Simulation summary

compound  space group  case  theory  distance between Co and its nearest neighbor O in the -1 charge state [Å]  off-center distance of the Co dopant, charge state -1 [Å]  distance between Co and its nearest neighbor O in the -2 charge state [Å]  off-center distance of the Co dopant, charge state -2 [Å]
YAG (Y3Al5O12)  Ia-3d  Co on Y's site  HSE06  2.18  0.36  2.14  0.57